Calculated properties

AgZn6AlTe2S6 (Fmm2, #42); DFT-HSE06; theoretical band gap 2.50 eV
CsBaSiTe3 (C2/m); DFT-HSE06; theoretical band gap 2.68 eV